Computed values

the reaction Ni(tmeda)Cl2* → NiCl2* + tmeda* on Ni/Si-terminated NiSi(111) precovered with 5.2 CH3 per nm², 1.54 nm² cell, tmeda: tetramethylethylenediamine | harmonic transition-state theory on optB88-vdW//rev-vdW-DF2 (remark: the same calculation in rev-vdW-DF2 missed its lab check on clean surfaces' barriers; DFT didn't follow the whole path; may be too fast, as any rise to the separated fragments isn't counted) | log₁₀ of the forward rate constant kf (s⁻¹) at 200 °C: 3.4 | log₁₀ of the forward rate constant kf (s⁻¹) at 300 °C: 5.1 | log₁₀ of the forward rate constant kf (s⁻¹) at 400 °C: 6.2 | log10 of the reactive uptake coefficient at 300 °C, excluding site blocking by the layer: -5.5
(CH3)2NNH2* → N(CH3)2* + NH2* on PF3-precovered Ir(111) (2.9 PF3/nm²), 1.03 nm² cell | harmonic transition-state theory on r²SCAN+rVV10//rev-vdW-DF2 (remark: the same calculation in rev-vdW-DF2 missed its lab check on clean surfaces' barriers; may be too fast, as any rise to the separated fragments isn't counted) | log₁₀ of the forward rate constant kf (s⁻¹) at 200 °C: 10.3 | log₁₀ of the forward rate constant kf (s⁻¹) at 300 °C: 10.8 | log₁₀ of the forward rate constant kf (s⁻¹) at 400 °C: 11.2
elementary step Al(acac)(N(CH3)2)2* → Al(acac)(N(CH3)2)* + N(CH3)2* over RuAl(110) with mixed Al/Ru termination, acac: acetylacetonate | harmonic transition-state theory on RPBE//rev-vdW-DF2 (remark: the reactant is unbound in this method, so this means little) | log₁₀ of the forward rate constant kf (s⁻¹) at 200 °C: 4.4 | log₁₀ of the forward rate constant kf (s⁻¹) at 300 °C: 6.0 | log₁₀ of the forward rate constant kf (s⁻¹) at 400 °C: 7.1
elementary step (CH3)3CNH2(ad) → (CH3)3CNH(ad) + H(ad) on acac-modified Mo(110) (ligand density 2.3 nm⁻²), 1.75 nm² cell, acac: acetylacetonate | harmonic transition-state theory on optB88-vdW//rev-vdW-DF2 (remark: the same calculation in rev-vdW-DF2 missed its lab check on clean surfaces' barriers; the layer has a lower arrangement that the search missed; the barrier may be too high, as the path starts above the reactants' lowest state; may be too fast, as any rise to the separated fragments isn't counted) | log₁₀ of the forward rate constant kf (s⁻¹) at 200 °C: 2.1 | log₁₀ of the forward rate constant kf (s⁻¹) at 300 °C: 4.0 | log₁₀ of the forward rate constant kf (s⁻¹) at 400 °C: 5.4
adsorbed Ni(CH3)Cl + adsorbed H → adsorbed NiCl + adsorbed CH4 on Al-terminated NiAl(100) | harmonic transition-state theory on optB88-vdW//rev-vdW-DF2 (remark: the same calculation in rev-vdW-DF2 missed its lab check on barriers) | log10 of the forward rate coefficient in s⁻¹ per surface site at 200 °C, for unit coverages of the reactants: 0.7 | log10 of the forward rate coefficient in s⁻¹ per surface site at 300 °C, for unit coverages of the reactants: 3.0 | log10 of the forward rate coefficient in s⁻¹ per surface site at 400 °C, for unit coverages of the reactants: 4.5 | log10 of the reverse reaction rate per site in s⁻¹ at unit coverages and 300 °C: 5.4
N2* ⟶ 2 N* on Ni2Al3(10-11) with Al termination | harmonic transition-state theory on rev-vdW-DF2 (remark: this method missed its lab check on barriers) | log₁₀ of the forward rate constant kf (s⁻¹) at 200 °C: 1.5 | log₁₀ of the forward rate constant kf (s⁻¹) at 300 °C: 3.5 | log₁₀ of the forward rate constant kf (s⁻¹) at 400 °C: 5.0 | log10 of the reverse reaction rate per site in s⁻¹ at unit coverages and 300 °C: -22.9 | reactive sticking coefficient at 300 °C (log10): -2.6
reaction CuH* → Cu* + H* on Al/Cu-terminated η2-CuAl(001) (axes b < c < a) | harmonic transition-state theory on RPBE//rev-vdW-DF2 | log₁₀ of the forward rate constant kf (s⁻¹) at 200 °C: 2.6 | log₁₀ of the forward rate constant kf (s⁻¹) at 300 °C: 4.5 | log₁₀ of the forward rate constant kf (s⁻¹) at 400 °C: 5.9 | log10 of the reverse reaction rate per site in s⁻¹ at unit coverages and 300 °C: 8.9
Cl elimination from adsorbed Si2Cl6 to adsorbed SiCl2SiCl3 on Si-terminated IrSi(011) (lattice axes b < a < c) carrying 19.1 Ir/nm², 1.57 nm² cell | harmonic transition-state theory on optB88-vdW//rev-vdW-DF2 (remark: the same calculation in rev-vdW-DF2 missed its lab check on clean surfaces' barriers; the surface itself rearranges; the saddle is mainly another motion than the bond's breaking; may be too fast, as any rise to the separated fragments isn't counted) | log₁₀ of the forward rate constant kf (s⁻¹) at 200 °C: 10.9 | log₁₀ of the forward rate constant kf (s⁻¹) at 300 °C: 11.1 | log₁₀ of the forward rate constant kf (s⁻¹) at 400 °C: 11.3 | reactive sticking coefficient at 300 °C (log10): 0.0